Simulation summary

Ir4TaMg3 (P4/mmm, No. 123); DFT-r2SCAN; net magnetic moment: 0.00 μB per atom
Ni6WTi (P-6m2, No. 187); DFT-r2SCAN; spin polarisation of the current, negative for the minority spin: 0.00 %; lowest plasma frequency of any direction: 3.15 eV; highest plasma frequency of any direction: 3.17 eV; resistivity times mean free path: 17.9 10⁻¹⁶ Ω m²; resistivity times mean free path, along the best axis: 16.7 10⁻¹⁶ Ω m²; resistivity times mean free path, along the worst axis: 18.6 10⁻¹⁶ Ω m²
SnHgAs2 (I-42d, No. 122), (100)-oriented surface; r2SCAN+rVV10 (remark: perhaps lowered by a distortion); surface energy: 0.57 J/m²
chalcopyrite CdGeP2 (I-42d); DFT-r2SCAN; lattice thermal conductivity along a at 300 K by the Boltzmann equation in r2SCAN: 14.11 W/(m K); lattice thermal conductivity along b at 300 K by the Boltzmann equation in r2SCAN: 14.11 W/(m K); lattice thermal conductivity along c at 300 K by the Boltzmann equation in r2SCAN: 14.09 W/(m K); free path beyond which half of the heat is carried at 300 K by the Boltzmann equation in r2SCAN: 336.9 nm; mean lattice thermal conductivity with one isotope of each element at 300 K by the Boltzmann equation in r2SCAN: 14.60 W/(m K); share of the heat-carrying phonons' scattering that is by four-phonon collisions at 300 K by the Boltzmann equation in r2SCAN: 11.0 % [experiment: thermal conductivity 0.11 W/(cm K) (polycrystal, 298.2 K, n-type, stoichiometric)]
pseudobrookite-type TiSc2O5; DFT-HSE06; computed least direct gap: 5.08 eV; density: 3.64 g/cm³; energy above competing phases: 7 meV/atom
FeCuSr2O3S (P4/nmm, No. 129); DFT-r2SCAN; formation energy: -2.11 eV per atom
CdSnSbAs (Cc); r2SCAN+rVV10; net magnetic moment: 0.00 μB per atom
CdHg4As2I4 (P2_1, No. 4); r2SCAN+rVV10; shear modulus: 6 GPa; Young's modulus: 18 GPa